an O vacancy near the interface of monoclinic ZrO2(001) on amorphous SiO2, 2.6 Å into the monoclinic ZrO2 from interface 2, at a site bonded to 4 Zr by HSE06 (remark: one site in one model; this method missed its lab check) => vertical level above valence band of monoclinic ZrO2 (charge +2 to +1) 5.04 eV, relaxation energy after the vertical transition (charge +2 to +1) 1.25 eV, vertical level above valence band of monoclinic ZrO2 (charge +1 to +2) 2.42 eV, relaxation energy after the vertical transition (charge +1 to +2) 1.37 eV, mass-weighted displacement ΔQ between the charge states (+2/+1) 3.7 amu^½ Å